hydroxylated α-Al2O3(0001), with 15.3 bridging OH per nm², reaction O-H* + O-La(OH)2* → (O)2La(OH)* + H2O (condensation; following O-H* + LaCp3 → O-La(C5H5)2* + CpH and then O-La(C5H5)2* + H2O → O-La(C5H5)(OH)* + CpH and then O-La(C5H5)(OH)* + H2O → O-La(OH)2* + CpH; the grafted La is bonded to one O and two OH of the surface), 1.37 nm² cell
functional: r²SCAN+rVV10
ZPE correction to the activation barrier: -0.06 eV
zero-point vibrational energy correction to the reaction energy with the products separated: -0.06 eV

α-cristobalite SiO2(101) with 4.9 single silanols per nm², reaction O-SiCl3* + H2 → O-SiHCl2* + HCl (co-reactant's ligand exchange; following O-H* + SiCl4 → O-SiCl3* + HCl; the grafted Si is bonded to one O of the surface), 1.63 nm² cell
functional: r²SCAN+rVV10
zero-point energy correction to the activation barrier from the adsorbed state: 0.07 eV
zero-point energy correction to the transition-state energy relative to the separated reactants: 0.11 eV
ΔZPE_ads (pre-reaction state): 0.04 eV
change in zero-point energy from isolated reactants to isolated products: 0.10 eV

clean AlSb(110) surface, reaction PH3(g) → PH2* + H* (dissociative adsorption; PH2 goes to the Al atom and H to the Sb atom) at two bonded surface atoms (bare Al and bare Sb), surface supercell of 1.61 nm²
functional: r²SCAN+rVV10
zero-point energy correction to the activation energy from the adsorbed state: -0.12 eV
zero-point energy correction to the transition-state energy relative to the separated reactants: -0.04 eV
zero-point vibrational contribution to ΔE$_{ads}$ in the pre-reaction state: 0.08 eV
ΔE$_{ZPE}$ of the product state, referenced to the separated reactants: -0.01 eV

Si(100)-(2×1), with one H on each dimer atom, reaction Si-H* + Si(NMe2)4 → Si-Si(NMe2)3* + HNMe2 (ligand exchange on a hydrogen-ended surface), 1.18 nm² cell
functional: r²SCAN+rVV10
remark: the saddle covers only part of the step
zero-point energy correction to the activation barrier from the adsorbed state: 0.10 eV
zero-point energy correction to the transition-state energy relative to the separated reactants: 0.11 eV

Br-terminated Ge(100)-(2×1) (one Br per dimer atom), etch step (*Ge)GeBr3 + HBr(g) → *GeH + GeBr4(g) (HBr breaking the last Ge-Ge back bond; once the site has reacted with 2 HBr), in-plane cell area of 1.28 nm²
functional: r²SCAN+rVV10
remark: includes the strain of a crowded layer; the saddle covers only a later part of the step
ZPE correction to the activation energy from the adsorbed state: -0.07 eV
ZPE correction to the transition-state energy relative to the separated reactants: -0.04 eV

hydroxylated bixbyite In$_2$O$_3$(111) surface with a bridging OH density of 3.4 nm⁻², reaction O-H* + InBr3 → O-InBr2* + HBr (first ligand exchange), surface supercell of 1.78 nm²
functional: r²SCAN+rVV10
remark: the saddle may be that of another motion
zero-point energy correction to the activation energy from the adsorbed state: -0.14 eV
zero-point energy correction to the transition-state energy relative to the separated reactants: -0.12 eV

uncovered RuO$_2$(110) surface, reaction WF6 → WF5* + F* (dissociative adsorption), surface supercell of 1.18 nm²
functional: r²SCAN+rVV10
remark: r2SCAN+rVV10's magnetism here may be an artefact
zero-point energy correction to the activation energy from the adsorbed state: -0.02 eV
zero-point energy correction to the transition-state energy relative to the separated reactants: 0.05 eV
zero-point vibrational contribution to ΔE$_{ads}$ in the pre-reaction state: 0.07 eV
ΔE$_{ZPE}$ of the product state, referenced to the separated reactants: 0.02 eV

β-Si$_3$N$_4$(0001) surface with 6.0 NH$_2$/nm² and 6.0 NH/nm², reaction N-H* + SiHCl3 → N-SiHCl2* + HCl (first ligand exchange), surface supercell of 1.50 nm²
functional: r²SCAN+rVV10
zero-point energy correction to the activation energy from the adsorbed state: -0.08 eV
zero-point vibrational contribution to ΔE$_{ads}$ in the pre-reaction state: 0.02 eV